First-principles data

Ba3In2O5Cl2 (I4/mmm) was studied in r2SCAN, where its total magnetic moment per atom equals 0.00 μB/atom.
Within r2SCAN+rVV10 with HSE06 band edges, monoclinic AlNbO4(001) contacted by cubic Nb3Pt(111) (remark: this method failed a lab check: a barrier's change between two metals on one substrate) is found to have a φBn of 0.354 eV and a φBp of 4.76 eV.
the β-Ga2O3/β-(Al0.625Ga0.375)2O3 interface grown on β-AlGaO3(010) was studied in a dielectric-dependent hybrid + SOC, where its conduction band discontinuity ΔEc (positive if higher in the second layer) equals 1.36 eV, its theoretical band gap Eg of the first layer equals 5.23 eV and its theoretical band gap Eg of the second layer equals 6.67 eV.
Within r2SCAN+rVV10, defect chalcopyrite ZnAl2Se4(001) on top of tetragonal K2HgO2(001), fit 2 is found to have a work of separation W_sep of 0.704 J m-2, a shortest film–substrate distance of 1.70 Å and an interface dipole barrier of 3.97 eV.